{"formula": "silver tungsten selenide Ag2WSe4", "sg": "#121", "case": "atomically thin sheet, 1-layer slab", "xc": "vdW-DF3-opt1", "electron affinity [eV]": 4.1}
{"formula": "ZrSeHI", "sg": "R3m", "case": "sheet, 2 layers", "xc": "HSE12s", "remark": "doubtful", "electron affinity [eV]": 2.5}
{"formula": "monoclinic wolframite-type CuWO4", "case": "(0 0 1) surface plane, film 10.0 angstroms in thickness", "xc": "HSE06", "remark": "not the ground state", "electron affinity [eV]": 5.7}
{"formula": "ordered CdSe0.5Te0.5", "sg": "#31", "case": "(1 0 0) surface plane, film 8.9 angstroms in thickness", "xc": "HSE06@PBE", "electron affinity [eV]": 3.9}
{"formula": "Sr2YTaO6", "sg": "P21/c", "case": "(010) surface, 5.9 Å film", "xc": "r2SCAN", "electron affinity [eV]": 1.5}
{"formula": "sodium thorium phosphide Na2ThP2", "sg": "#164", "case": "(11-20) surface plane, film 10.9 angstroms in thickness", "xc": "r2SCAN+D4+SOC", "electron affinity [eV]": 2.5}
{"formula": "CaNb2O6", "sg": "C2/m", "case": "(010) surface, 3.8 Å film", "xc": "HSE06", "electron affinity [eV]": 3.3}
{"formula": "mercury zinc telluride HgZn2Te3", "sg": "#156", "case": "(11-20) surface plane, film 8.8 angstroms in thickness", "xc": "HSE06@PBE", "electron affinity [eV]": 3.6}
{"formula": "niobium gallium fluoride NbGaF6", "sg": "#225", "case": "(0 0 1) surface plane, film 9.0 angstroms in thickness", "xc": "LDA", "electron affinity [eV]": 4.4}
{"formula": "rubidium copper gold chloride Rb2CuAuCl6", "sg": "#139", "case": "(1 0 0) surface plane, film 14.0 angstroms in thickness", "xc": "LDA", "electron affinity [eV]": 5.3}
{"formula": "InAl2B2As5", "sg": "#8", "case": "(0 1 0) surface plane, film 3.8 angstroms in thickness", "xc": "BEEF-vdW", "electron affinity [eV]": 4.2}
{"formula": "SnAt2", "sg": "P63mc", "case": "sheet, 3 layers", "xc": "HSE06", "electron affinity [eV]": 3.8}
{"formula": "magnesium tin zinc oxide MgSn4ZnO6", "sg": "#8", "case": "atomically thin sheet, 1-layer slab", "xc": "r2SCAN+D3(BJ)", "remark": "doubtful", "electron affinity [eV]": 2.6}
{"formula": "Rb2NiH4", "sg": "I4/mmm", "case": "(100) surface, 8.8 Å film", "xc": "HSE06", "electron affinity [eV]": 1.7}
{"formula": "MgZn3SSe3", "sg": "P3m1", "case": "(11-20) surface, 4.0 Å film", "xc": "HSEsol", "electron affinity [eV]": 3.0}
{"formula": "gallium aluminum phosphide Ga2AlP3", "sg": "#5", "case": "(1 0 0) surface plane, film 5.8 angstroms in thickness", "xc": "LDA", "electron affinity [eV]": 5.2}
{"formula": "ordered WS1.5Se0.5", "sg": "#11", "case": "atomically thin sheet, 2 monolayers", "xc": "rev-vdW-DF2", "electron affinity [eV]": 3.9}
{"formula": "ordered Ga0.75Al0.25N", "sg": "#160", "case": "(11-20) surface plane, film 6.3 angstroms in thickness", "xc": "PBEsol", "electron affinity [eV]": 4.0}
{"formula": "thallium copper hafnium selenide Tl2Cu2HfSe4", "sg": "#12", "case": "(0 1 0) surface plane, film 7.7 angstroms in thickness", "xc": "r2SCAN", "electron affinity [eV]": 3.9}
{"formula": "yttrium scandium nitride YScN2", "sg": "#141", "case": "(0 0 1) surface plane, film 11.6 angstroms in thickness", "xc": "rev-vdW-DF2", "electron affinity [eV]": 3.4}
{"formula": "MgGa2GeN4", "sg": "I-42m", "case": "(100) surface, 9.2 Å film", "xc": "PBEsol", "electron affinity [eV]": 5.9}
{"formula": "ScTeI", "sg": "P3m1", "case": "sheet, 2 layers", "xc": "HSE06+D3(BJ)", "remark": "doubtful", "electron affinity [eV]": 3.3}
{"formula": "calcium magnesium selenide CaMg5Se6", "sg": "#12", "case": "(0 1 0) surface plane, film 5.9 angstroms in thickness", "xc": "HISS+SOC", "electron affinity [eV]": 4.3}
{"formula": "Mg2ZnS2Se", "sg": "#36", "case": "(1 1 0) surface plane, film 6.0 angstroms in thickness", "xc": "SCAN+rVV10", "electron affinity [eV]": 3.1}
{"formula": "TiS2I2", "case": "chlorine at the sulfur position (site 1 of 2) in a sheet, sublattice concentration 1/12", "xc": "r2SCAN+D3(BJ)", "remark": "doubtful", "electron affinity [eV]": 5.2}
{"formula": "cadmium bromide CdBr2", "sg": "#166", "case": "atomically thin sheet, 4 monolayers", "xc": "MVS", "electron affinity [eV]": 3.6}
{"formula": "SrH4N2", "sg": "#141", "case": "(0 0 1) surface plane, film 13.6 angstroms in thickness", "xc": "PBEsol+D3(BJ)", "electron affinity [eV]": 1.9}
{"formula": "RaCoO6At", "sg": "P312", "case": "(11-20) surface, 10.4 Å film", "xc": "SCAN+rVV10", "electron affinity [eV]": 5.1}
{"formula": "strontium magnesium zinc silicide SrMgZn2Si2", "sg": "#164", "case": "(11-20) surface plane, film 4.2 angstroms in thickness", "xc": "MS-PBEl", "electron affinity [eV]": 3.5}
{"formula": "Pb3CdS2Se2", "sg": "#166", "case": "(11-20) surface plane, film 8.3 angstroms in thickness", "xc": "r2SCAN", "electron affinity [eV]": 3.3}
{"formula": "molybdenum vanadium platinum selenide MoVPt2Se8", "sg": "#3", "case": "atomically thin sheet, 1-layer slab", "xc": "r2SCAN+rVV10", "remark": "doubtful", "electron affinity [eV]": 5.1}
{"formula": "BeGeN2", "sg": "#33", "case": "(0 1 0) surface plane, film 5.9 angstroms in thickness", "xc": "HSE06", "electron affinity [eV]": 3.0}